Compound, Symmetry, Method, Result
K3Ba2AmO6, C2/m, r2SCAN meta-GGA, electron effective mass along an axis tilted 11 degrees from [101] 4.4 m_e; electron effective mass along an axis tilted 11 degrees from [10−1] 5.8 m_e; b-axis electron effective mass 9.1 m_e
tarapacaite (K2CrO4), -, r2SCAN meta-GGA, m_e*[100] 6.1 m_e; effective mass of electrons along the crystallographic c axis 11 m_e; b-axis electron effective mass 15 m_e
CaS2O3·6H2O, P-1, r²SCAN+rVV10, electron effective mass along an axis tilted 3 degrees from [01−1] 0.52 m_e; m_n* at 9° to the bc-plane normal 0.96 m_e; electron effective mass at 24° from the b axis 1.3 m_e
rubidium manganese scandium sulfide Rb2MnSc2S6, No. 12, r2SCAN meta-GGA, b-axis electron effective mass 2.4 m_e; m_n* at 8° to the bc-plane normal 3.9 m_e; electron effective mass along a direction 8° from [001] 8.8 m_e